First-principles data

Formula & Space group & System & Theory & Result \\
\hline
AuAt & F-43m & - & Boltzmann transport with scattering in proportion to the density of states (r²SCAN's bands fitted to HSE06's, with spin-orbit coupling) & S (undoped, T = 300 K, τ⁻¹ ∝ DOS) -56 uV/K; Seebeck coefficient at 300 K and an electron concentration of 10²⁰ cm⁻³ with a scattering rate proportional to the density of states -19 uV/K; thermopower at p = 10²⁰ cm⁻³ and T = 300 K with a scattering rate proportional to the density of states 42 uV/K \\
Ac₂BiO₂ & Cmce & temperature: 300, bands: hse06 & Boltzmann transport with scattering in proportion to the density of states (r²SCAN's bands fitted to HSE06's, with spin-orbit coupling) & S (undoped, T = 300 K, τ⁻¹ ∝ DOS) 252 uV/K \\
La5Ge3N & P63/mcm & temperature: 300, bands: hse06 & Boltzmann transport with scattering in proportion to the density of states (r²SCAN's bands fitted to HSE06's, with spin-orbit coupling) & S (undoped, T = 300 K, τ⁻¹ ∝ DOS) 27 uV/K \\
Ca₂La₃GeAs₂N & Cmcm & temperature: 300, bands: hse06 & Boltzmann transport with scattering in proportion to the density of states (r²SCAN's bands fitted to HSE06's, with spin-orbit coupling) & S (undoped, T = 300 K, τ⁻¹ ∝ DOS) 1 uV/K \\